Computed values

We ran PET-OMat-S (machine-learned potential) on CO3Rb (No. 167) (remark: without LO-TO splitting) and found that its highest Γ-point phonon frequency is 1369 cm^-1. When AlCu2Ti (No. 225) (biaxial ε∥ = -1.6%, (001) plane) is calculated with GGA-PBEsol, the lowest optical phonon frequency at Γ (imaginary shown as negative) is 146.2 cm^-1. We ran r²SCAN on Co4NiTi3 (No. 229) and found that its electronic density of states near the Fermi level (within about 0.2 eV) is 0.797 states/eV per atom, its spin polarisation in the vicinity of the Fermi level is 7.06 % and its max. atomic spin moment ms is 1.200 μ_B. We ran GGA-PBEsol on CaLuS2 (No. 166) and found that its elastic Debye temperature θD is 376.3 K.